Computed values

Q: What does r2SCAN+rVV10 give for W(110) under 3% of biaxial compression?
A: The εd (surface-layer W, EF = 0) is -0.04 eV.